Calculated properties

the gas-phase reaction ZnMe(CH2SiMe3) → ZnMe + CH2SiMe3 by a collision-limit estimate on PBE0-D3(BJ) (remark: not checked against measurements) → upper limit of log10 k∞ (k∞ in s⁻¹) at 200 °C -14.2, upper limit of log10 k∞ (k∞ in s⁻¹) at 300 °C -8.4, upper limit of log10 k∞ (k∞ in s⁻¹) at 400 °C -4.3
gas-phase dissociation NiCl2(thf) → NiCl(thf) + Cl, thf: tetrahydrofuran by PBE0-D3(BJ)//ωB97X-D3(BJ) (remark: not checked against measurements) → energy required to break the bond at T = 0 K 3.40 eV
electron-impact ion-pair formation from gas-phase WOI giving WO⁺ and I⁻ by PBE0-D3(BJ)//ωB97X-D3(BJ) (remark: not checked against measurements) → reaction threshold energy from thermochemistry at 0 K 8.13 eV
the reaction MoF4* → MoF3* + F* on Mo(110) by RPBE//rev-vdW-DF2 → intrinsic activation energy of the surface step, from the adsorbed reactant 0.56 eV
gaseous SnCl3(OiPr), name: trichloro(isopropoxo)tin by binary-encounter-Bethe (BEB) theory on Hartree-Fock orbitals with an ωB97M-V threshold (remark: not checked against measurements) → peak electron-impact total ionization cross section (TICS) 20.7 Å², peak position of the electron-impact ionization cross section 76 eV
amorphous SiBCN with 8 at.% H (Si28B24N54C8H10 model), reaction B-N + H2 → B-H + H-N of one molecule with one B-N bond, on average for 3 bonds taken as representative by r2SCAN+rVV10 (remark: barely checked against measurements; the glass is a bond-switching model; this glass's gap and easiest reactions may be those of defects; probably about 0.2 eV too low, to judge by coupled cluster on molecules; at some sites the attacked bond doesn't fully break) → TS energy (relative to the isolated molecule and bare glass) 1.83 eV, activation energy Ea from the lowest-energy pre-reaction state at the bond 1.98 eV
Cu, indium–vacancy pair moving on the copper sublattice, path: the lowest for long-range travel by r2SCAN meta-GGA → migration energy barrier 0.85 eV
half-Heusler MgPdSb, geometry optimized at the r²SCAN level by HSE06 + Boltzmann transport with a constant mean free path (remark: the same calculation in r2SCAN missed its lab check) → ordinary RH (295 K, B → 0) 2.35 ×10⁻¹⁰ m³/C
an isolated pair of neutral Ru and Xe atoms, lowest electronic state found, positive if the Xe end is positive by scalar-relativistic r2SCAN → electric dipole moment μ(r = 2.4 Å) 0.20 D, electric dipole moment μ(r = 2.6 Å) 2.78 D, electric dipole moment μ(r = 2.8 Å) 2.39 D, electric dipole moment μ(r = 3 Å) 1.96 D, electric dipole moment μ(r = 3.25 Å) 1.45 D
gas-phase dissociative electron attachment e⁻ + TiCl3(OtBu) → TiCl2(OtBu) + Cl⁻ by PBE0-D3(BJ)//ωB97X-D3(BJ) (remark: not checked against measurements) → reaction threshold energy from thermochemistry at 0 K 0.47 eV
clean Ru(0001), NH3 adsorbed on a full inhibitor layer of aniline (bound by aniline → C6H6N* + ½ H2; 1.9 per nm²), slab cell with a surface area of 1.57 nm² by optB88-vdW//r2SCAN+rVV10 (remark: r2SCAN+rVV10 missed its lab check on layers' densities and losses) → molecular E_ads, negative for exothermic adsorption -0.85 eV
O-O dimer formed by self-trapped holes (peroxide, defect charge +2) in an amorphous oxide with cation ratio In:Ga:Zn = 2:1:2, in a few-Å radius around an O site at the VB edge, original nearest neighbors In 2.02 Å, In 2.08 Å, Zn 2.14 Å by HSE06 (relaxed in HSE06) (remark: a learned potential made the glass; not checked against measurements, and a related check on crystals missed; one site in one model; includes a lasting rearrangement of the glass) → effective electron correlation energy (U) -0.61 eV
a-SiO2 with an OH site density of 4.1 sites/nm², reaction O-H* + MoO2Cl2 → O-MoO2Cl* + HCl at a full inhibitor layer of butyl(dimethylamino)dimethylsilane (bound by SiMe2(nBu)(NMe2) + H* → SiC6H15* + C2H7N; 2.1 per nm²), less one molecule per cell,, slab cell with a surface area of 1.45 nm² by r2SCAN+rVV10 (remark: one patch of a glass that a learned potential made; the slab has a lower form) → reacting H···Cl separation at the transition state 1.42 Å, reacting Mo···O separation at the transition state 2.00 Å, reacting O···H separation at the transition state 1.38 Å, reacting Mo···Cl separation at the transition state 2.78 Å
HCO3⁻ dissolved in water, singlet, protonated at O; ligand, in any protonation state: carbonate by ωB97M-V/SMD//B3LYP-D4 with no outer waters → E(HOMO) -9.707 eV, E(LUMO) (may correspond to a diffuse state) 1.004 eV, implicit solvation energy -300.4 kJ mol⁻¹, dipole moment relative to the centre of mass 4.53 D
H at an interstitial site in low-density amorphous InGaZnO4, ρ = 4.75 g cm⁻³, number of atoms: 168, sample index: 4 by HSE06 (relaxed in HSE06) + transition-state theory with r2SCAN prefactors (remark: a learned potential made the glass; the activation energy is too high, to judge by measurements) → log₁₀(D / cm² s⁻¹) in charge state +1 at 100 °C -19.8, log₁₀(D / cm² s⁻¹) in charge state +1 at 200 °C -15.9, log₁₀(D / cm² s⁻¹) in charge state +1 at 300 °C -13.4, log₁₀(D / cm² s⁻¹) in charge state +1 at 400 °C -11.7
Ag monomer on the bare TiN(111) surface with Ti termination by r2SCAN+rVV10 (remark: this method missed its lab check on barriers; the program warned about an electronic state; the slab's magnetism may be an artefact) → minimum activation energy for surface diffusion by hopping 0.075 eV
freestanding HfO2 membrane with (011) faces and 8 cation layers, derived from the polar oIII polymorph (Pca2_1), polar axis: c, biaxial strain: -3%, adsorbates: none by HSE06 on r2SCAN+rVV10 geometries (remark: not checked against measurements; it may have no barrier to the lower form; only metastable) → vacuum level difference between the polar faces (positive minus negative) -1.67 eV
Si in Fd-3m, #227, W on an interstitial site at the Frank sessile partial dislocation of interstitial type, Burgers vector 1/3⟨111⟩, line along ⟨110⟩, fault plane (111), core structure: 5/7 ring, with every atom fourfold, one defect per 15.4 Å of line by r2SCAN meta-GGA (remark: this method missed its lab check) → dislocation binding energy for a Fermi level 0.16 eV above the valence band maximum, positive if attractive 1.22 eV, dislocation binding energy for a Fermi level 0.42 eV above the valence band maximum, positive if attractive 1.22 eV
La replacing Zr in the TiN(001) / a-ZrO2 / TiN(001) stack with 5.2 O atoms per nm² in excess, 8.9 angstrom from the electrode's outer atomic plane at interface no. 1, inside non-crystalline ZrO2, bonding partners 6 O, 8.6×10¹³ per square centimetre by r2SCAN meta-GGA (remark: one site in one model; includes a wider rearrangement of the stack; not checked against measurements) → ΔE_form (Fermi level of the electrode, dhcp La and hcp Zr reference phases) 0.49 eV
La2NiGa10 in I4/mmm, #139, geometry optimized at the r²SCAN level by HSE06 + Boltzmann transport with a constant mean free path (remark: not checked against measurements) → orbital MR (B ⊥ I, Bλ = 100 T nm, three-axis average) 8.7 %, orbital MR (B ⊥ I, Bλ = 1000 T nm, three-axis average) 200 %, ordinary (orbital) longitudinal magnetoresistance averaged over three axes at a field–mean-free-path product of 100 T nm 4.1 %, ordinary (orbital) longitudinal magnetoresistance averaged over three axes at a field–mean-free-path product of 1000 T nm 36 %
bixbyite In2O3, substitutional platinum on the indium site, most stable geometry for each charge state by HSE06 hybrid DFT (remark: not checked against measurements) → ΔEf (q = +1, EF = E_VBM) at a hydrostatic volume change ΔV/V0 = -1.5% -92 meV, ΔEf (q = +1, EF = E_VBM) at a hydrostatic volume change ΔV/V0 = +1.5% 89 meV, change in defect formation energy at -2% biaxial strain in the (001) plane, most favorable orientation, charge state +1, Fermi level at the VBM -88 meV, change in defect formation energy at +2% biaxial strain in the (001) plane, most favorable orientation, charge state +1, Fermi level at the VBM 155 meV, formation enthalpy change of the defect in charge state +1 with uniaxial loading along [110] to -1% strain, preferred orientation, Fermi energy at the valence-band edge -17 meV, formation enthalpy change of the defect in charge state +1 with uniaxial loading along [110] to +1% strain, preferred orientation, Fermi energy at the valence-band edge 20 meV
corundum (Al2O3), substitutional carbon on the oxygen site, q = -1, S = 1/2, no electron-phonon scattering, orientational average by HSE06 (partly with r2SCAN force constants) + T-matrix and Boltzmann transport (remark: the same calculation in r2SCAN missed its lab check on dopants that give free carriers; the defect's scattering is probably a little low; leaves out scattering by the defect's spin or reorientation) → defect concentration at which κ_latt(300 K) is 10% below its defect-free value 1.6e+20 cm⁻³
pristine monoclinic ZrO2(-111), reacted NF3 (split into NO (with O from the slab, with no bond to the surface) and 3 × F (on Zr)), θ = 0.75 nm⁻² by r2SCAN on r2SCAN+rVV10 geometries (remark: other products may be lower) → E_vac(with adsorbate) − E_vac(without adsorbate) -0.47 eV
Ti2AlN in P63/mmc by r2SCAN + Boltzmann transport (remark: this method missed its lab check) → phonon-limited electrical resistivity along a at 673 K 42.9 micro-ohm cm, phonon-limited electrical resistivity along c at 673 K 65.0 micro-ohm cm, directionally averaged electron-phonon resistivity at 673 K 48.4 micro-ohm cm
Hf0.5Zr0.5O2 in the antipolar Pbca structure, dual-substituted on the cation sublattice with 6.25% La and 6.25% Ta, fully relaxed Hf14Zr14La2Ta2O64 supercell, one special quasi-random structure by r2SCAN+rVV10 → ECN of La 6.9, average bond length of La 2.374 Å, ECN of Hf 6.8, average bond length of Hf 2.137 Å, ECN of Zr 6.8, average bond length of Zr 2.150 Å
zinc-blende GaP in F-43m, Cu on Ga's site, in its lowest form at each charge by r2SCAN meta-GGA (remark: not checked against measurements) → isotropic elastic dipole in charge state -2 with the Fermi level at the VBM (positive for lattice expansion) -3.1 eV
amorphous oxide with a metal composition of In:Ga:Zn = 4:2:3, Ga atom (bonded to 4 O at 1.81 to 1.92 Å) (the lower in coupling of 2 such), pristine, quenched model 4 by r2SCAN meta-GGA (remark: such values missed their lab check; a learned potential made the glass) → C_Q(⁷¹Ga) 18.8 MHz, electric-field-gradient (EFG) asymmetry η 0.78
gas-phase dissociative ionization e⁻ + AsMe → As + CH3⁺ + 2 e⁻ by CCSD(T)//ωB97X-D3(BJ) (remark: not checked against measurements) → reaction threshold energy from thermochemistry at 0 K 12.06 eV
OSiO* → SiO* + O* on the Al-terminated Al3Ti(110) surface by harmonic transition-state theory on RPBE//rev-vdW-DF2 → log10 of the reverse rate constant in s⁻¹ at 300 °C, per site at unit coverages 9.4
SiO2 layer on the (110) surface of silicon, O atom (bonded to 2 Si at 1.63 to 1.64 Å with an angle of 125°; 2.5 Å from the defect's centre; 1.1 Å into the amorphous SiO2 from the interface) at interstitial H (charge +1; 1.4 Å into the Si from the interface) in a stack by HSE06 ΔSCF (remark: atoms' shifts narrowly missed their lab check; one small model of the interface) → O 1s CLS vs. the same atom with the defect absent 0.73 eV
HfNCl2 adsorbed on Hf/N-terminated HfN(100) by rev-vdW-DF2 (remark: the program warned about an electronic state) → adsorbate net charge from Bader charge analysis -0.93 e, ΔΦ_ads at an area of 1.03 nm² per adsorbate 0.69 eV, wavenumber of the stiffest harmonic adsorbate mode 763 cm^-1
wurtzite AlN alloyed with Zn and Zr at 8.33% and 8.33% of the cation sites, respectively, (0001) film, -3% biaxial strain, one Al40Zn4Zr4N48 SQS by r2SCAN+rVV10 → ECN of N 3.9, average bond length of N 1.886 Å